{"compound": "Ba2ZrSnO6", "space_group": "P4/mmm", "method": "HSE06 hybrid DFT", "heat of formation [eV/atom]": -2.9}
{"compound": "BaPtAl6", "space_group": "P4/mmm", "method": "HSE06 hybrid DFT", "remark": "doubtful: it includes the strain energy of another functional's geometry", "heat of formation [eV/atom]": -0.6}
{"compound": "Ga4Al2AsP5", "space_group": "Cm", "method": "optB88-vdW", "remark": "doubtful: it includes the strain energy of another functional's geometry", "heat of formation [eV/atom]": -0.5}
{"compound": "Sr3SSe2", "space_group": "P-3m1", "method": "DFT-LDA", "heat of formation [eV/atom]": -2.2}